Within DFT-PBEsol, Zr2Pb2Se3Te3 in Amm2 is found to have a volume per atom of 31.6 Å3/atom.